DFT results

crystal & system & functional & mean distance to the nearest neighbour [Å] & height between the outermost atoms [Å] & distance from a replaced site to the nearest atom of the rest of the film [Å] \\
\hline
NbRh & (101)-oriented film, ~11 Å thick, outermost Nb replaced by V & PBEsol & 2.608 & 8.827 & 2.516 \\